First-principles data

r2SCAN gives a W atom occupying a Ga lattice site in GaP (charge -1) a distance from W to P (the 4 nearest P) of 2.33 Å and a stretching force constant between W and P (the 4 nearest P) of 11.7 eV/Å².